At the HSE06 hybrid DFT level, wurtzite GaN co-doped with Mg (4.17% of cation sites) and Ta (2.08% of cation sites) (fully relaxed, single Ga45Mg2TaN48 SQS) (remark: not checked against measurements) shows a piezoelectric coupling coefficient k_t^2 of 1.9 %.
At the DFT (PBEsol) level, wurtzite GaN doped with 16.7% Gd on the cation sites ((0001) film, 0% biaxial strain, one Ga40Gd8N48 SQS) (remark: not checked against measurements) shows a piezoelectric coupling coefficient k_t^2 of 4.3 %.
According to DFT-LDA, wurtzite GaN doped with O (12.5% of anion sites), charge-compensated by cation vacancies (4.17% of cation sites) (unstrained Ga46N42O6 supercell) (remark: not checked against measurements) has a piezoelectric coupling coefficient k_t^2 of 1.9 %.
At the DFT-LDA level, wurtzite AlN co-doped with Mg (12.5% of cation sites) and Zr (12.5% of cation sites) (fully relaxed, single Al36Mg6Zr6N48 SQS) (remark: the same calculation in r2SCAN+rVV10 missed its lab check) shows a piezoelectric coupling coefficient k_t^2 of 20.7 %.